Calculations on SnGeSi [Imm2] with r2SCAN meta-GGA yield a maximum distance from Ge to its first-shell neighbors of 2.610 Å.